Calculated properties

[DFT-r2SCAN] amorphous In-Zn oxide (In:Zn = 1:1), In atom (bonded to 6 O; 3.46 Å from the defect) at interstitial H (charge -1; as H on metal; nearest metals In at 1.9 Å, Zn at 2.0 Å, In at 2.2 Å, In at 3.0 Å and In at 3.4 Å) (remark: not checked against measurements; a learned potential made the glass; usually not the lowest form at this charge; includes a lasting rearrangement of the glass; without the cell's charged background, about 0.2 eV higher per unit of positive charge; with the core hole its sign may differ): initial-state In 1s binding-energy shift (relative to its element's mean in the defect-free film) = -0.08 eV, initial-state In 1s binding-energy shift (relative to the same atom without the defect) = -0.01 eV
[rev-vdW-DF2] the reaction SiHCl3* → SiHCl2* + Cl* on Co/Si-terminated CoSi(100) precovered with 1.3 iPr-amd per nm², 1.56 nm² cell, iPr-amd: N,N'-diisopropylacetamidinate (remark: this method missed its lab check on clean surfaces' barriers; the saddle is mainly another motion than the bond's breaking; it binds differently on the clean surface; the clean surface's cell may differ in width): energy of the transition state less that on the clean surface, both relative to the gas = 0.73 eV
[LAK on r2SCAN geometries] amorphous Ga-Zn-O with Ga:Zn = 1:2, O atom (bonded to 1 Ga and 2 Zn; 2.66 Å from the defect) at interstitial H (charge +1; as a hydroxyl; nearest metals Zn at 2.5 Å, Ga at 2.5 Å, Zn at 2.6 Å, Zn at 2.9 Å and Zn at 3.1 Å) (remark: such values missed their lab check; a learned potential made the glass): quadrupole coupling C_Q of ¹⁷O = 4.92 MHz
[DD-PBE0 on r2SCAN geometries] extra Sb atom in amorphous sp²-bonded BN, charge +3, Fermi level at mid-gap, mean over cells' lowest sites (remark: not checked against measurements; the glass is a bond-switching model; the glass settled further in some cells): solution energy (against a free Sb atom) = 1.41 eV
[DFT-HSE06] monoclinic ZrO2 (P21/c), nitrogen-for-oxygen substitution complexed with a calcium-for-zirconium substitution (NO–CaZr), in its lowest form at each charge (remark: not checked against measurements): relaxation volume (charge +3, Fermi level at the valence band top) = 16.8 Å³, relaxation volume (charge +3, Fermi level at the conduction band bottom) = 15.1 Å³, slope of the formation energy with tensile biaxial strain in the (001) plane (charge +3, Fermi level at the valence band top) = -132 meV/%, slope of the formation energy with tensile strain under uniaxial stress along [100] (charge +3, Fermi level at the valence band top) = -80 meV/%
[r2SCAN+rVV10 on rev-vdW-DF2 geometries] pristine Ir(111), ordered monolayer of the carboxylic acid C7HF5O2 (R-COOH → RCOO* + ½ H2, R = pentafluorophenyl), 3.93 molecules per nm², 2 per cell (remark: this kind of calculation missed its lab check; such changes were mostly too negative): change in work function on coating = -0.46 eV
[optB88-vdW//rev-vdW-DF2] dissociation of adsorbed RhH(CO)4 into adsorbed Rh(CO)4 and H on O-precovered Rh(111) (7.9 O atoms per nm²), 1.01 nm² cell (remark: the same calculation in rev-vdW-DF2 missed its lab check on clean surfaces' barriers; a ligand is bound by another atom than usual; the layer rearranges into a higher form than its reference, and a lower one may exist; an adsorbed state may be short-lived; it may split as it lands; the search may have missed a lower arrangement of the layer; the saddle is mainly another motion than the bond's breaking): activation barrier from the adsorbed reactant = 0.12 eV
[r2SCAN on HSE06 geometries] anatase TiO2 (I41/amd), hydrogen interstitial complexed with an yttrium-for-titanium substitution (H_i–Y_Ti), charge +1, spin 1/2, about Cs symmetry, nucleus: O with 3 Ti at 1.92 to 1.99 Å, 2.69 Å from the atom with the most spin, mean of 2 alike (remark: a lower, rearranged state exists; in a test radical the isotropic part was over 25% off the all-electron value): isotropic ¹⁷O hyperfine coupling a = -11.8 MHz, axial ¹⁷O hyperfine coupling b (A∥ = a + 2b) = -7.93 MHz
[r2SCAN+rVV10] one Ta atom on free-standing pristine monolayer 1H-MoS2, at 6% biaxial tension (remark: this method missed its lab check): binding energy (at its deepest site, against the free atom, positive if bound) = 6.81 eV, energy relative to bulk Ta (at its deepest site) = 1.49 eV
[HSE06-D3(BJ)//r2SCAN+rVV10] fluorinated wurtzite ZnO(10-10), with 11.9 F per nm², ligand transfer F* + TaCl5 → Cl* + TaFCl4, which hands Cl to a top Zn atom (originally bonded to 4 F and 1 O), 1.34 nm² cell (remark: r2SCAN+rVV10 missed its lab check on barriers; a higher saddle may lie on the way; a lower path may exist; a more strongly bound state lies off this path; the surface is metastable, as it has a lower form): overall barrier (largest rise from any state to a later one, desorption included) = 1.17 eV
[r2SCAN+rVV10] freestanding Hf0.5Zr0.5O2 membrane with (110) faces and 8 cation layers, derived from the monoclinic P21/c polymorph, Hf and Zr in alternate planes, with 1 × (3 O replaced by 2 N) on each face per 38 Å² cell (remark: not checked against measurements): mean bond length of O bound to 2 cations (at the face with the higher vacuum level) = 2.06 Å, mean Bader charge of O bound to 2 cations (at the face with the higher vacuum level) = -1.36 e, mean bond length of O bound to 3 cations (at the face with the higher vacuum level) = 2.13 Å, mean Bader charge of O bound to 3 cations (at the face with the higher vacuum level) = -1.32 e
[transition-state theory on rev-vdW-DF2//r2SCAN+rVV10] amorphous Si2N2O with 1.7 NH2, 3.4 OH and 3.4 NH per nm², reaction NH2* + H2S → SH* + NH3 (surface group's replacement), 1.18 nm² cell (remark: not checked against measurements; a higher saddle may lie on the way; its edge-sharing tetrahedra may be unusually reactive; one patch of a glass that a learned potential made): log10 of the rate constant of crossing the barrier in s⁻¹ (from the adsorbed state, 300 °C) = 6.3, log10 of the rate constant of crossing the barrier in s⁻¹ (from the adsorbed state, 400 °C) = 7.0
[DFT-r2SCAN] ZrSiO4 (I41/amd), Re on Zr's site: Bader charge of the Re atom (defect charge -3) = 1.12 e
[r2SCAN on r2SCAN+rVV10 geometries] bare (110) face of In0.5Ga0.5As, F atom (in F3S, which has no bond to the surface; bonded to S; F-S 1.58 Å) of reacted SF6 (split into F3S (with no bond to the surface), F (on In), F (on As) and F (on Ga)), coverage 0.69 per nm² (remark: the alloy is an ordered stand-in; other products may be lower; less sure, as electrons probably drifted into a level that the hole pulls down): Bader charge of F (with the core hole, counting its charge) = 0.04 e, adsorbate's gain of Bader electrons with the core hole (which overstates the charge transfer) = 0.29
[r2SCAN+rVV10 with HSE06 band edges] ordered Mg0.5Zn0.5Se (P-4m2), copper-for-zinc substitution (CuZn), an ordered alloy (remark: this method missed its lab check): highest stable charge = 1 e, lowest stable charge = -1 e
[DFT (LDA)] polar orthorhombic (Pca21) Hf0.75Zr0.25O2 with Ge on 6.25% of the cation sites, stress-free, one quasi-random Hf23Zr7Ge2O64 cell: mean static permittivity (at fixed strain) = 22.9, static permittivity along the long axis a (at fixed strain) = 19.2, static permittivity along b (at fixed strain) = 25.3, static permittivity along the polar axis c (at fixed strain) = 24.1